Calculated properties

CsCl-type RuTi (110) surface, 10.9 Å film by DFT (PBE) -> density of states within about 0.2 eV of the Fermi energy 0.695 states/eV per atom
VMoGe4 in P21/m, (100) surface, 18.9 Å film by DFT (PBE) -> density of states within about 0.2 eV of the Fermi energy 0.628 states/eV per atom